Simulation summary

## Y2HfZrO7 in Imma
PBE results
density: 6.373 g cm⁻³
average distance from each atom to its closest neighbor: 2.132 Å
lattice constant a: 7.436 Å
b-axis length: 7.450 Å
cell length c: 10.53 Å
mean Hf–neighbor distance (6 nearest neighbors): 2.073 Å

## (10-10) ScInAl2O6 surface in P-3m1, 11.2 Å film
PBEsol results
surface energy σ: 1.2 J m⁻²

## In3AsP2 in Cmc21
PBE+D3 results
hole effective mass (harmonic mean over directions): 0.096 m_0

## (10-10) wurtzite AlN surface in P6_3mc, 13.6 Å film
optB86b-vdW results
remark: doubtful: it includes the strain energy of another functional's geometry
surface energy σ: 2.5 J m⁻²